Calculated properties

Compound  Space group  Theory  Remark  Magnetic moment [μB per atom]
lead cerium zirconium oxide (Pb3Ce4Zr3O20)  Pmm2  HSE06  -  0.00
TbAl intermetallic  Pm-3m  r²SCAN  4f moments left out  0.00
BaB2C8  Cm  HSE06  -  0.00
Pt3Ir4Hf4Sc3Sb7  R3m  r²SCAN  -  0.00
MnP-type NiSi  Pnma  r²SCAN  -  0.00
Cu2In3Sn intermetallic  R3m  r²SCAN  -  0.00
potassium bismuth oxide (K15Bi17O32)  C2  r2SCAN+rVV10  -  0.00
NiAs-type aluminium phosphide  -  r²SCAN  -  0.00
magnesium scandium nitride (MgSc3N3)  I-43m  r²SCAN  -  0.00
(H3O)NO3  R-3  r2SCAN+rVV10  -  0.00
tantalum technetium silicide (TaTcSi)  P-62m  r²SCAN  -  0.00
yttrium platinum telluride (Y2PtTe2)  R-3m  r²SCAN  -  0.00